Computed values

1. YRh2Zn2 [P4/mbm], (100) surface, 18.0 Å film: r²SCAN density of states within about 0.2 eV of the Fermi energy 0.365 states/eV per atom
2. Cd<sub>3</sub>HgSSe<sub>3</sub> [Amm2, #38]: HSE formation energy -0.62 eV/atom
3. Y<sub>2</sub>ScIrGa<sub>3</sub>Ge<sub>2</sub> [Amm2, #38]: HSE volume per atom 18.8 Å^3/atom
4. GdIr2Si2 [I4/mmm]: r²SCAN (remark: not the ground state) density of states within about 0.4 eV of the Fermi energy 0.305 states/eV per atom, spin polarization P close to the Fermi level 3.95 %, largest atomic spin magnetic moment 7.107 Bohr magnetons
5. BeZnGe<sub>2</sub>As<sub>4</sub> [I-42m, #121], (100) facet, 13.8 Å thick film: r²SCAN+SOC (remark: doubtful: it includes the strain energy of another functional's geometry) surface energy σ 1.05 J/m2
6. BSi<sub>2</sub>As [I-42d, #122], (110) facet, 3.6 Å thick film: HSE E<sub>vac</sub> − E<sub>CBM</sub> 4.38 eV
7. ordered CsI<sub>0.5</sub>Br<sub>1.5</sub> [Cm, #8]: mTASK (remark: doubtful) hole effective mass (harmonic mean over directions) 2.951 m0
8. PdZn<sub>7</sub> [Fm-3m, #225], Pd<sub>Zn</sub><sup>0</sup> (next to 2 Pd and 10 Zn), 32 atoms/cell: r²SCAN+rVV10 density of states within about 0.4 eV of the Fermi energy 0.214 states/eV per atom
9. Pd<sub>5</sub>Pt<sub>3</sub>Te<sub>12</sub> [Pm, #6]: r²SCAN calculated E<sub>g</sub> 0.00 eV
10. K<sub>2</sub>MgC<sub>2</sub>O<sub>6</sub> [R-3m, #166], Ga<sub>Mg</sub>, sublattice concentration 1/4: HISS calculated maximum gap around the Fermi energy 3.145 eV, calculated ε(lowest unoccupied) − ε(highest occupied) 1.832 eV, M<sub>tot</sub> per cell 1 Bohr magnetons, largest atomic spin magnetic moment 0.406 Bohr magnetons
11. Zr<sub>4</sub>CoNi<sub>3</sub>Ge<sub>4</sub> [I-42m, #121]: SevenNet-0 (machine-learned potential) formation energy -0.74 eV/atom
12. ordered GeS<sub>0.25</sub>Se<sub>0.75</sub> [P2<sub>1</sub>/m, #11], two-dimensional crystal, 2 monolayers: r²SCAN+rVV10 valence band maximum below the vacuum level 5.04 eV
13. HfPtNi<sub>4</sub> [F-43m, #216], Au<sub>Pt</sub>, sublattice concentration 1/4: HISS density of states within about 0.4 eV of the Fermi energy 0.502 states/eV per atom
14. Ag<sub>8</sub>Zn<sub>2</sub>Ga [C2/m, #12], (001) facet, 12.2 Å thick film: HSE density of states within about 0.2 eV of the Fermi energy 0.307 states/eV per atom
15. In<sub>6</sub>P<sub>4</sub>SbAs [C222, #21]: SevenNet-0 (machine-learned potential) arithmetic mean of the Voigt and Reuss shear moduli 19.95 GPa, Hill Young's modulus E<sub>H</sub> 52.51 GPa, highest Γ-point phonon frequency of the simulation cell 303.7 cm-1, mixing energy relative to In<sub>3</sub>P<sub>2</sub>As and In<sub>3</sub>P<sub>2</sub>Sb in the I-4m2 structure 4.483 meV per atom, VRH Poisson's ratio 0.316, empirical Vickers hardness estimate 3.012 GPa
16. ordered Mg<sub>0.4</sub>Zn<sub>0.6</sub>O [Imm2, #44]: r²SCAN a-axis lattice constant 3.236 Å, lattice parameter b 16.15 Å, lattice constant c 4.525 Å, density 4.559 g/cc, average nearest-neighbor distance 1.966 Å, mean nearest-neighbour (NN) distance of zinc for a coordination number of 4 1.981 Å